Computed values

Crystal	Functional	Remark	Intralayer hop rate per path on the terrace, 25 °C [s⁻¹]	Intralayer hop rate per path on the terrace, 100 °C [s⁻¹]	Intralayer hop rate per path on the terrace, 250 °C [s⁻¹]	Intralayer hop rate per path on the terrace, 400 °C [s⁻¹]
a single Mo adatom at a B step (with a triangular microfacet) of Rh(111)	transition-state theory on PBEsol	the same calculation in r2SCAN+rVV10 missed its lab check on barriers; the adatom is metastable, as it's lower once it enters or rearranges the surface	150000	4.4e+06	2.1e+08	1.9e+09